Computed values

Crystal, System, Functional, Remark, Length of the shortest iridium–iridium bond [angstrom], Length of the longest iridium–iridium bond [angstrom], Ir–I(ads) bond length [angstrom]
bare (111)-oriented iridium surface, "surface Ir atom (bonded to 9 Ir, and to I of the adsorbate; 0.1 Å above the adsorbate-free surface's top heavy atom) beside intact adsorbed HI, coverage 0.98 per nm²", r2SCAN+rVV10, "at best metastable, as a reacted form is lower", 2.72, 2.75, 2.66